3C-SiC (F-43m) at a substitutional Ti doping level of 7.6×10²⁰/cm³ (1.56% of Si sites), periodic neutral impurities, r2SCAN lattice of the undoped host, spin-orbit coupling neglected | DFT-r2SCAN (remark: not checked against measurements) | mean energy of the Ti d level in the conduction band relative to the VBM 3.09 eV | minimum energy E_min of the Ti d-derived band in the CB (vs. VBM) 2.55 eV | upper limit of the conduction-band Ti d level above the valence band maximum (VBM) 4.30 eV | occupancy of the Ti d level in the conduction band 0.0 % | Ti weight (Ti d level in CB) 53 %